1. CsPd2Te3 (space group P-3m1): r2SCAN+rVV10 shifted to the HSE06 gap refractive index at long wavelengths 3.65, electronic permittivity 13.3, refractive index at 589 nm 4.03, birefringence at long wavelengths 1.199, birefringence at 589 nm 1.092, onset of direct absorption at 1 per μm 1.01 eV
2. Sc3Zr3MnAs2 (space group P-62m): DFT (r2SCAN) net magnetic moment 0.00 μB per atom
3. La₂NiPt₃Ge₄ (space group No. 115): DFT (r2SCAN) field gradient Vzz (La) 4.05 ×10²¹ V/m², field gradient's asymmetry (La) 0.39, quadrupole coupling size (La) 20.2 MHz, highest NQR line (La) 4.26 MHz, field gradient Vzz (Ni) 0.55 ×10²¹ V/m², field gradient's asymmetry (Ni) 0.00
4. Na₃PdIn₂O₆ (space group No. 12): DFT (r2SCAN) volume 12.0 Å³ per atom